BaFe2P2O8 (R-3), As substituting for P, 1 in 8; DFT-PBEsol; total spin magnetic moment of the cell: 32 Bohr magnetons; maximum site-projected spin moment: 3.491 Bohr magnetons
In₇PAs₄Sb₂ (R3m), neutral arsenic-on-indium antisite (site 3 of 7), 42-atom cell; DFT (LDA); total spin magnetic moment of the cell: 0.000 Bohr magnetons; maximum site-projected spin moment: 0.000 Bohr magnetons
L12 Fe₃Pt (Pm3̄m), substitutional indium impurity at the platinum site, 1 in 8; DFT-PBEsol (remark: doubtful); total spin magnetic moment of the cell: 62.83 Bohr magnetons
tantalum pentoxide (Pmmn), substitutional silicon impurity at the oxygen site (site 1 of 3), 10% Si; HSE12s (remark: doubtful); total spin magnetic moment of the cell: 0.375 Bohr magnetons; maximum site-projected spin moment: 0.088 Bohr magnetons
AgInGeO₄ (I4̄), neutral oxygen self-interstitial, 28-atom cell; DFT (LDA) (remark: doubtful: the moment doesn't fit the electron count, so bands are partly filled on this k-mesh); total spin magnetic moment of the cell: 0.597 Bohr magnetons; maximum site-projected spin moment: 0.135 Bohr magnetons
Ga2Al3P3Sb2 (Imm2), neutral Ga-on-P antisite (next to 4 Al), 30-atom cell; TASK (remark: doubtful); total spin magnetic moment of the cell: 0.293 Bohr magnetons; maximum site-projected spin moment: 0.086 Bohr magnetons
HfSn₂S₃Se₃ (P3m1), substitutional arsenic impurity at the sulfur site (site 2 of 3), 1 in 12; r2SCAN+rVV10 (remark: doubtful: the moment doesn't fit the electron count, so bands are partly filled on this k-mesh); total spin magnetic moment of the cell: 0.787 Bohr magnetons; maximum site-projected spin moment: 0.173 Bohr magnetons
K₅SrNa₂Ag₄As₄ (P1), close pair; vdW-DF-C09 (remark: doubtful); total spin magnetic moment of the cell: 0.000 Bohr magnetons
In₄Ga₃Sb₇ (Cm), neutral gallium vacancy (site 1 of 3), 42-atom cell; DFT-PBEsol (remark: doubtful: the moment doesn't fit the electron count, so bands are partly filled on this k-mesh); total spin magnetic moment of the cell: 0.588 Bohr magnetons; maximum site-projected spin moment: 0.060 Bohr magnetons
N₅S₅Cl (C2/c), substitutional carbon impurity at the nitrogen site (site 1 of 3), 1 in 20; r2SCAN+D3(BJ); total spin magnetic moment of the cell: 1 Bohr magnetons; maximum site-projected spin moment: 0.188 Bohr magnetons
CrO2 (Pnma), S substituting for O (site 2 of 2), 12.5% S; DFT-PBEsol (remark: doubtful: the k-mesh, or the interpolation on it, may be too coarse); total spin magnetic moment of the cell: 8.166 Bohr magnetons
MnHfF6 (Fm-3m), Nb substituting for Hf, 1 in 4; r2SCAN-L; total spin magnetic moment of the cell: 21 Bohr magnetons; maximum site-projected spin moment: 4.633 Bohr magnetons